First-principles data

Q: What does r2SCAN give for intermetallic ScBi [P63/mmc, no. 194]?
A: The density is 7.680 g/cm³, the mean distance to the nearest neighbour is 3.007 Å, the lattice constant a is 4.259 Å, the lattice constant c is 13.98 Å and the mean distance from Bi to its 6 nearest neighbours is 3.017 Å.

Q: What does r2SCAN give for Cu2C2N2SeS [P3m1, no. 156] (2/2 superlattice) (remark: doubtful)?
A: The electron effective mass is 1.06 electron masses.